Computed values

We ran r²SCAN+rVV10 with HSE06 band edges on interstitial Cs in cesium cadmium tribromide (CsCdBr₃) in P6₃/mmc (optimal growth conditions for forming the defect) (remark: further charges may be stable) and found that its defect formation energy with EF halfway between the VBM and CBM is 1.76 eV.